Computed values

monoclinic SrP3 [C2/m, no. 12], (110)-oriented surface
functional: r2SCAN
surface energy γ: 0.76 J/m2

orthorhombic TiPtSi [Pnma, no. 62]
functional: r2SCAN
enthalpy of formation: -1.07 eV atom⁻¹

triclinic copper titanate [P-1, no. 2]
functional: r2SCAN+U
modulus of elasticity in shear: 69 GPa
E: 179 GPa

triclinic In(SeO3)(OH) [P-1, no. 2]
functional: HSE06
atomic volume: 13.3 Å3/atom